{"compound": "half-Heusler ScPtSb", "space_group": "F-43m", "system": "Ge on Sb's site", "method": "HSE", "acceptor ionization energy (-/0) [eV]": 0.02, "(-/0) charge transition level below the CBM [eV]": 0.92}
{"compound": "Ca2Ge3O8", "space_group": "#12", "system": "V_{Ca}", "method": "HSE", "(2+/3+) charge transition level above the VBM [eV]": 0.08, "(2+/3+) charge transition level below the CBM [eV]": 4.98, "(+/2+) charge transition level above the VBM [eV]": 1.43, "(+/2+) charge transition level below the CBM [eV]": 3.63, "(2-/-) charge transition level above the VBM [eV]": 1.55, "(2-/-) charge transition level below the CBM [eV]": 3.51}
{"compound": "4H-silicon carbide", "system": "O_{C}", "method": "r²SCAN", "(+/2+) charge transition level above the VBM [eV]": 1.69, "(0/+) charge transition level above the VBM [eV]": 1.97}
{"compound": "insoluble anhydrite (calcium sulfate)", "system": "Y_{Ca}", "method": "r2SCAN with HSE06 band edges", "(-/+) charge transition level above the VBM [eV]": 5.31, "(-/+) charge transition level below the CBM [eV]": 2.78, "(3-/-) charge transition level above the VBM [eV]": 6.08, "(3-/-) charge transition level below the CBM [eV]": 2.01}
{"compound": "cesium lithium sulfate", "space_group": "#62", "system": "Mg_{Li}", "method": "HSE", "remark": "The perfect crystal gains by a distortion that a defect or a carrier set off in another calculation, so it is probably unstable at 0 K, and these numbers are for the undistorted form", "(0/+) charge transition level above the VBM [eV]": 6.27, "donor ionization energy (0/+) [eV]": 0.85, "acceptor ionization energy (-/0) [eV]": 6.92, "(-/0) charge transition level below the CBM [eV]": 0.20}
{"compound": "ordered Mg0.5Zn0.5Se0.5S0.5", "space_group": "#156", "system": "Al_{Mg}", "method": "r2SCAN with HSE06 band edges", "(0/+) charge transition level above the VBM [eV]": 2.81, "donor ionization energy (0/+) [eV]": 0.04}
{"compound": "SrMg2S3", "space_group": "#164", "system": "Mg_{Sr}", "method": "DD-RSH-CAM", "(0/2+) charge transition level above the VBM [eV]": 0.77, "(0/2+) charge transition level below the CBM [eV]": 3.42}
{"compound": "lanthanum borogermanate stillwellite", "space_group": "#144", "system": "Ge_{B}", "method": "HSE", "(-/+) charge transition level above the VBM [eV]": 3.90, "(-/+) charge transition level below the CBM [eV]": 2.19}
{"compound": "yttrium sulfide", "space_group": "#62", "system": "P_{S}, 4c site (0.12, 0.25, 0.94)", "method": "r2SCAN with HSE06 band edges", "remark": "further charges may be stable", "(+/3+) charge transition level above the VBM [eV]": 0.50, "(+/3+) charge transition level below the CBM [eV]": 0.95, "(-/+) charge transition level above the VBM [eV]": 1.19, "(-/+) charge transition level below the CBM [eV]": 0.26}
{"compound": "LaBi3Se6", "space_group": "#11", "system": "V_{Bi}, atomic position 2e: 0.34, 0.25, 0.44", "method": "HSE", "(+/3+) charge transition level above the VBM [eV]": 0.15, "(+/3+) charge transition level below the CBM [eV]": 1.42, "(3-/+) charge transition level above the VBM [eV]": 0.60, "(3-/+) charge transition level below the CBM [eV]": 0.98}
{"compound": "SrAgP", "space_group": "#194", "system": "V_{Sr}", "method": "HSE", "acceptor ionization energy (-/0) [eV]": 0.00, "(-/0) charge transition level below the CBM [eV]": 0.89, "(2-/-) charge transition level above the VBM [eV]": 0.02, "(2-/-) charge transition level below the CBM [eV]": 0.86}
{"compound": "TmAl3C3", "space_group": "#194", "system": "V_{C}, Wyckoff position 4f (1/3, 2/3, 0.09)", "method": "r2SCAN with HSE06 band edges", "remark": "further charges may be stable; 4f levels left out", "(+/2+) charge transition level above the VBM [eV]": 0.69, "(+/2+) charge transition level below the CBM [eV]": 0.01, "(0/+) charge transition level above the VBM [eV]": 0.69, "donor ionization energy (0/+) [eV]": 0.00}